Calculated properties

formula  space group  case  method  result  experiment
PtS  P42/mmc  +0.75% biaxial strain in the (001) plane  PBE0@PBE  theoretical minimum direct band gap 2.433 eV  unstrained PtS (P42/mmc): optical gap = 0.8 eV (300 K, direct)
HfB2  P6/mmm  on the lattice of NbB2  DFT (PBEsol)  electronic DOS in a window of about ±0.2 eV centered on the Fermi energy 0.099 states/eV per atom  -
Mo<sub>4</sub>S<sub>3</sub>Se<sub>2</sub>Te<sub>3</sub>  #6  -  PBE+rVV10L  theoretical bandgap energy 0.58 eV  -
MoSeO<sub>4</sub>  #10  at 7.5 GPa  DFT (PBEsol)  longest Se bond length in the first coordination shell 2.064 Å; dilatation ΔV/V -3.551 %  -